Calculated properties

conversion of adsorbed CH3CH2OH to adsorbed CH2CH2OH plus adsorbed hydrogen on Ru(0001) covered beforehand by 1.3 DMPD per nm², 1.59 nm² cell, dmpd: 2,4-dimethylpentadienyl; optB88-vdW//rev-vdW-DF2 (remark: the same calculation in rev-vdW-DF2 missed its lab check on clean surfaces' barriers); barrier height from the adsorbed reactant to the transition state 0.74 eV; reverse activation barrier from the separately adsorbed products 0.87 eV
CH dissociation (CH* → C* + H*) on Ir(111) with atomic nitrogen preadsorbed at 3.9 nm⁻², surface cell area 1.03 nm²; optB88-vdW//rev-vdW-DF2 (remark: the same calculation in rev-vdW-DF2 missed its lab check on clean surfaces' barriers); barrier height from the adsorbed reactant to the transition state 1.33 eV; reverse activation barrier from the separately adsorbed products 0.58 eV; transition-state energy relative to that on the clean surface, both referenced to the gas phase 0.59 eV
dissociation of adsorbed CH2CHN(CH2)CH2 into adsorbed CH2CHNCH2 and CH2 on the Al-terminated Ni2Al3(10-11) surface; optB88-vdW//rev-vdW-DF2 (remark: the same calculation in rev-vdW-DF2 missed its lab check); barrier height from the adsorbed reactant to the transition state 1.54 eV
SiH2I2* → SiHI2* + H*, Co/Si-terminated CoSi(100), 0.6 iPr-dad nm⁻² precoverage, 1.56 nm² cell, iPr-dad: 1,4-diisopropyl-1,4-diazabutadiene; rev-vdW-DF2 (remark: this method missed its lab check on clean surfaces' barriers; an adsorbed state may be short-lived; it may split as it lands); barrier height from the adsorbed reactant to the transition state 0.23 eV
the reaction Rh(C2H4)(Cp)* → Rh(C2H4)* + (Cp)* on Rh(100); RPBE//rev-vdW-DF2 (remark: a bond is so stretched that an adsorbate may be little more than its pieces; a pose with a barely broken bond is lower; the barrier may be far too high, as the path may not begin at the reactant's lowest pose); barrier height from the adsorbed reactant to the transition state 0.45 eV
reaction Al(C2H5)(hfac)* → Al(hfac)* + C2H5* on Al/Cu-terminated η2-CuAl(001) (axes b < c < a), hfac: hexafluoroacetylacetonate; r2SCAN+rVV10//rev-vdW-DF2 (remark: the same calculation in rev-vdW-DF2 missed its lab check); barrier height from the adsorbed reactant to the transition state 1.67 eV
*SiH3N(CH3)2 decomposition to *N(CH3)2 + *SiH3 over the Si-terminated (10-12) facet of NbSi2 already covered by 9.1 Cl adatoms per nm², surface cell area 1.53 nm²; rev-vdW-DF2 (remark: this method missed its lab check on clean surfaces' barriers; the surface itself rearranges; an adsorbed state may be short-lived; the layer has a lower arrangement that the search missed; the layer rearranges into a higher form than its reference, and a lower one may exist; the search may have missed a lower arrangement of the layer; may include a further rebuilding of the surface); barrier height from the adsorbed reactant to the transition state 1.16 eV
cleavage of SiH2I2* into SiH2I* + I* on a CoSi2(111) slab terminated by Si and pre-covered by 1.8 PF3 per nm², surface cell area 1.12 nm²; optB88-vdW//rev-vdW-DF2 (remark: the same calculation in rev-vdW-DF2 missed its lab check on clean surfaces' barriers); barrier height from the adsorbed reactant to the transition state 0.65 eV; reverse activation barrier from the separately adsorbed products 1.54 eV; transition-state energy relative to that on the clean surface, both referenced to the gas phase 0.02 eV